First-principles data

We ran hybrid DFT (HSE06) on CsRbSnSe₂S (C2/m) and found that its calculated band gap is 2.92 eV.